Simulation summary

| Compound | Symmetry | System | Method | Remark | Resonant frequency of phonon–defect scattering [THz] |
|---|---|---|---|---|---|
| cubic BN | F-43m, no. 216 | P interstitial (P_i), in the q = +1 charge state | r2SCAN + T-matrix | not checked against measurements; the defect's scattering is probably a little low; a weak resonance can come from the cell's size | 5.8 |
| 3C-SiC | F-43m | Bi on C's site, charge +1 | HSE06 (partly with r2SCAN force constants) + T-matrix | not checked against measurements; the defect's scattering is probably a little low; a weak resonance can come from the cell's size | 3.1 |
| zinc-blende GeSi | - | La incorporated on the Ge sublattice (La_Ge), ordered model, q = -1, La relaxed off-site, interstitial–vacancy-like geometry | PBEsol (partly with r2SCAN force constants) + T-matrix | not checked against measurements; from a small supercell, whose images affect the defect strongly; the real, disordered material conducts heat much less well; rough, as an atom is too loosely held to be harmonic | 0.77 |
| c-BP | - | Mo incorporated on the B sublattice (Mo_B), q = +1, 2 unpaired spins | r2SCAN + T-matrix | not checked against measurements; leaves out scattering by the defect's spin or reorientation | 3.2 |
| zinc-blende AlP | F-43m, no. 216 | Ge incorporated on the P sublattice (Ge_P), in the q = -1 charge state | r2SCAN + T-matrix | not checked against measurements; the defect's scattering is probably a little low; a weak resonance can come from the cell's size | 3.0 |
| alpha-Al2O3 | R-3c | Y on Al's site, neutral | PBEsol (partly with r2SCAN force constants) + T-matrix | not checked against measurements | 3.6 |
| diamond (C) | - | N interstitial (N_i), in the q = +1 charge state | HSE06 (partly with r2SCAN force constants) + T-matrix | not checked against measurements; from a small supercell, whose images affect the defect strongly | 8.5 |
| zinc-blende GaAs | F-43m | Sb on Ga's site, charge +1, 1 unpaired electron | HSE06 (partly with r2SCAN force constants) + T-matrix | not checked against measurements; the defect's scattering is probably a little low; a weak resonance can come from the cell's size; leaves out scattering by the defect's spin or reorientation; from a small supercell, whose images affect the defect strongly | 1.4 |
| zinc-blende GaP | F-43m | interstitial H, charge +1 | PBEsol (partly with r2SCAN force constants) + T-matrix | not checked against measurements; the defect's scattering is probably a little low; a weak resonance can come from the cell's size; rough, as an atom is too loosely held to be harmonic | 1.5 |
| AsIn | - | P incorporated on the In sublattice (P_In), in the q = +2 charge state | HSE06 (partly with r2SCAN force constants) + T-matrix | not checked against measurements; the defect's scattering is probably a little low; a weak resonance can come from the cell's size | 2.6 |
| wurtzite GaN | P63mc | Cl on N's site, charge +2 | PBEsol (partly with r2SCAN force constants) + T-matrix | not checked against measurements; the defect's scattering is probably a little low; a weak resonance can come from the cell's size | 3.1 |
| AlAs | - | Sn incorporated on the As sublattice (Sn_As), in the q = -1 charge state | r2SCAN + T-matrix | not checked against measurements; the defect's scattering is probably a little low; a weak resonance can come from the cell's size | 2.2 |
| wurtzite AlN | P63mc | Pt on Al's site, charge -3, Pt relaxed off the site | r2SCAN + T-matrix | not checked against measurements; the defect's scattering is probably a little low; a weak resonance can come from the cell's size | 1.9 |
| beta-Ga2O3 | C2/m | vacancy on O's site, threefold (two octahedral Ga neighbors) O site, neutral | HSE06 (partly with r2SCAN force constants) + T-matrix | not checked against measurements; a lower structure may have been missed; this charge state may not be the stable one | 1.3 |
| Si | - | N interstitial (N_i), charge-neutral, 1 unpaired spin | HSE06 (partly with r2SCAN force constants) + T-matrix | not checked against measurements; leaves out scattering by the defect's spin or reorientation; from a small supercell, whose images affect the defect strongly | 3.3 |
| diamond-cubic Ge | Fd-3m | Rh on Ge's site, charge -1 | HSE06 (partly with r2SCAN force constants) + T-matrix | not checked against measurements; rough, as its electronic state depends on the k-points; rough, as an atom is too loosely held to be harmonic; the force constants are rough | 0.70 |
| β-N4Si3 | - | Se incorporated on the N sublattice (Se_N), site: N, Wyckoff 2c (3-fold axis), charge state: +1 | HSE06 (partly with r2SCAN force constants) + T-matrix | not checked against measurements; the defect's scattering is probably a little low; a weak resonance can come from the cell's size; this method makes the pure crystal's conductivity far too high | 3.7 |